## C6H18I2N2Pd (space group C2/m, no. 12)
DFT (LDA) results
remark: doubtful: it includes the strain energy of another functional's geometry
energy of formation: -0.35 eV/atom

## Sc3Ir2Hg3 (space group P-62m, no. 189)
MS-B86bl results
energy of formation: -0.62 eV/atom

## ordered Ba0.25Sr0.25Ca0.5Te2 (space group P422, no. 89)
PBEsol+D3 results
remark: doubtful: it includes the strain energy of another functional's geometry
energy of formation: -1.15 eV/atom

## Pt5Au (space group Cmmm)
DFT-PBEsol results
energy of formation: 0.05 eV/atom

## In3GaP4O16 (space group C2)
DFT-PBEsol results
energy of formation: -1.87 eV/atom

## TaCo5Zn4 (space group P4/mmm)
DFT-HSE06 results
remark: doubtful: the cell isn't fully relaxed
energy of formation: -0.10 eV/atom

## ZnTiCl6 (space group Fm-3m, no. 225)
PET-MAD-S 1.6 (machine-learned potential) results
energy of formation: -1.46 eV/atom

## Na2MgSiS4 (space group I-42m, no. 121)
PET-MAD-S 1.6+D3(BJ) (machine-learned potential) results
energy of formation: -1.37 eV/atom

## In5AlP4Sb2 (space group P3m1)
r2SCAN+SOC results
energy of formation: -0.30 eV/atom

## Cr4Mn3Ru (space group Pmmm, no. 47)
DFT (LDA) results
remark: doubtful: it includes the strain energy of another functional's geometry
energy of formation: 0.13 eV/atom

## PbGe9 (space group I-4m2, no. 119)
DFT-PBEsol results
energy of formation: 0.09 eV/atom

## CsAsH (space group C2/m, no. 12)
RPA@r2SCAN results
energy of formation: -0.39 eV/atom

## ordered In0.5Ga0.5Se (space group P3m1, no. 156)
PBEsol+D3(BJ) results
remark: doubtful: it includes the strain energy of another functional's geometry
energy of formation: -0.44 eV/atom

## TaCrIrNi (space group Pmmm, no. 47)
DFT-HSE06 results
remark: doubtful: it includes the strain energy of another functional's geometry
energy of formation: -0.20 eV/atom

## Pd3InSn2 (space group P6/mmm, no. 191)
MACE-MPA-0 (machine-learned potential) results
energy of formation: -0.48 eV/atom

## BaLaTi2C5 (space group P4/mmm)
WC results
remark: doubtful: it includes the strain energy of another functional's geometry
energy of formation: 0.37 eV/atom